crystal & space group & system & theory & remark & result \\
\hline
W$_{2}$PdPt$_{5}$ & C222 & - & HSE06 & - & calculated band gap 0.00 eV \\
ZnAl & P4/nmm & - & r2SCAN & - & a 2.803 Å; unit-cell parameter c 7.721 Å \\
In$_{3}$Ga$_{3}$N$_{2}$As$_{4}$ & Cm & neutral $\mathrm{V_{As}}$ center (site 3 of 3), 36-atom cell, from the pure elements & HSE06 & doubtful: it includes the strain energy of another functional's geometry & defect formation energy 3.07 eV \\
Ti$_{2}$TaRu$_{6}$Al$_{3}$ & P$\bar{3}$m1 & neutral $\mathrm{Ti_{Al}}$ center (site 1 of 2), 36-atom cell, from the pure elements & PET-OMat-S (machine-learned potential) & - & defect formation energy -0.18 eV \\
MgF$_{2}$ (magnesium fluoride) & Pbcn & (010) facet, 5.6 Å film & WC & - & EA 1.81 eV \\
LaPd6In & P4/mmm & neutral La vacancy, 32-atom cell & r2SCAN+SOC & - & calculated electronic gap between occupied and empty levels 0.000 eV \\
Cd5Se2Te3 & Imm2 & (100) surface, 9.0 Å film & r2SCAN+D4 & doubtful: it includes the strain energy of another functional's geometry & surface energy γ 0.36 J m⁻² \\
ZrTaIr$_{2}$Si$_{2}$ & P2$_{1}$/m & $\mathrm{Sc_{Ta}}$ center, 1 in 4 & r2SCAN & - & a 6.475 Å; b 3.906 Å; unit-cell parameter c 7.340 Å; average nearest-neighbor distance at the 15-coordinate dopant site 3.006 Å; relative variation of the volume per atom 0.987 % \\
Al$_{7}$P$_{3}$As$_{4}$ & P1 & neutral $\mathrm{As_{P}}$ center (site 3 of 3), 28-atom cell & PBEsol & - & calculated widest band gap in the vicinity of the Fermi level 1.259 eV; calculated electronic gap between occupied and empty levels 1.259 eV \\
InGa2As3 & P31m & - & r2SCANh+SOC & - & calculated widest band gap in the vicinity of the Fermi level 0.755 eV; calculated electronic gap between occupied and empty levels 0.755 eV \\
LiBaAlF6 & P312 & (11-20) surface, 5.1 Å film & PBEsol & - & EA 1.74 eV \\
VSi$_{2}$ (vanadium disilicide) & P3$_{2}$12 & $\mathrm{Bi_{V}}$ center, 1 in 9 & r2SCAN+SOC & - & DOS near E$_{F}$ (about ±0.4 eV) 0.402 states/eV per atom \\